Simulation summary

crystal; space group; case; theory; remark; result
rhombohedral GeSi₄; R3m, rhombohedral; neutral Si interstitial (Siᵢ), cell size N_atoms = 40; GFN1-xTB (tight binding); -; theoretical HOMO-LUMO gap 0.000 eV
PtBi2; I4/mmm; (100) surface, 8.5 Å film; DFT (PBEsol); -; surface energy σ 0.70 J/m^2
In6Te4SeS; Cm; -; PBE+D3(BJ); -; mean atomic volume 29.0 Å³ per atom
triclinic Gd₄LuSc₃O₁₂; P1̄, triclinic; -; SevenNet-l3i5 (machine-learned potential); -; "polycrystalline transverse sound velocity 3.162 km s⁻¹; elastic-constant Debye temperature T_D 446.2 K"
HfTiH2; Pm; -; vdW-DF-cx; -; formation enthalpy -0.44 eV/atom
orthorhombic Ti₄Ta₂MoWSi₈; Amm2, orthorhombic; -; DFT-LDA; -; theoretical bandgap energy 0.00 eV
orthorhombic Ni₂InBi; Pmn2₁, orthorhombic; -; SevenNet-l3i5 (machine-learned potential); without LO-TO splitting; maximum zone-center phonon frequency (no LO-TO splitting) 199 cm^-1
monoclinic InTeI; P2₁/c, monoclinic; two-dimensional structure, 2 layers thick; HSE06@PBE; -; ionisation energy 6.55 eV